When an extra La atom in amorphous Ir45Ta55 (relaxed from the largest voids, mean over sites) is calculated with r2SCAN (remark: a learned potential made the glass), the Bader effective charge of La at its stable site, positive for electron loss is 1.08 e, the La Bader volume at the local minimum is 18.5 Å^3, the magnetic moment of La at rest is 0 μ_B and the dNN of La at its relaxed site is 2.77 Å.
We ran r2SCAN+rVV10 on RP Sr4Ti3O10 ((001) film at 0% biaxial strain, space group Cmce, the ideal Ruddlesden-Popper cell's axes a ≤ b) (remark: this method missed its lab check; its symmetry isn't settled; r2SCAN+rVV10 missed a lab check of how strain shifts anatase's soft mode) and found that its a-axis soft-mode contribution normalized to the a-axis ionic dielectric constant is 0.46 and its relative contribution of the soft mode to the lattice dielectric constant along b is 0.46.
When gaseous SiHCl2Br (name: bromodichlorosilane) is calculated with binary-encounter-Bethe (BEB) theory on Hartree-Fock orbitals with an ωB97M-V threshold (remark: this method missed its lab check), the peak electron-impact total ionization cross section (TICS) is 12.6 Å².
When an individual nickel atom adsorbed on the (110) surface of tungsten under an equibiaxial compressive strain of 3% is calculated with r2SCAN+rVV10, the distance to the closest W atom at the transition state for the easiest surface hop is 2.34 Å, the adatom height at the transition state of the easiest hop, relative to the clean surface's outermost atom is 1.91 Å, the Bader charge at the saddle point of the lowest-barrier hop is -0.28 e and the adatom spin moment magnitude (Hirshfeld) at the lowest-barrier hopping saddle point is 0.00 μ_B.
We ran r2SCAN on Ca incorporated on the Al sublattice in AuAl2 [Fm-3m, no. 225] (rich limits set by the pure elements or spontaneous vacancies, ignoring other compounds) (remark: not checked against measurements; may not be converged with the cell's size) and found that its heat of solution of bulk calcium at the Au-rich limit is 0.09 eV and its heat of solution of bulk calcium at the Al-rich limit is 0.81 eV.
We ran ωB97M-V//ωB97X-D3(BJ) on the gas-phase dissociation W(vtms)(CO)4⁺ (rearranged) → W(vtms)(CO)3 + CO⁺ (vtms: vinyltrimethylsilane) (remark: not checked against measurements) and found that its fragmentation energy at 0 K is 8.66 eV.
We ran HSE06 on r2SCAN geometries on an O atom (bonded to 2 In and 1 Ga; 3.00 Å from the defect) at an O vacancy (charge +2; the missing O was bonded to 1 In, 1 Ga and 1 Zn; nearest metals Ga at 2.1 Å, Zn at 2.1 Å, In at 2.2 Å, Ga at 3.1 Å and Ga at 3.3 Å) in non-crystalline In–Ga–Zn oxide with [In]:[Ga]:[Zn] = 3:2:1 (remark: such values missed their lab check; a learned potential made the glass) and found that its nuclear quadrupole coupling constant C_Q of ¹⁷O is 5.26 MHz.
We ran LAK on r2SCAN geometries on an In atom (bonded to 6 O; 3.33 Å from the defect) at interstitial H (charge -1; as H on metal; nearest metals Ga at 1.6 Å, In at 1.9 Å, Ga at 2.9 Å, In at 3.3 Å and Ga at 3.4 Å) in amorphous In-Ga-Zn oxide (In:Ga:Zn = 2:3:1) (remark: such values missed their lab check, which had only other elements; a learned potential made the glass; usually not the lowest form at this charge; includes a lasting rearrangement of the glass) and found that its C_Q (e²qQ/h) of ¹¹⁵In is 88 MHz.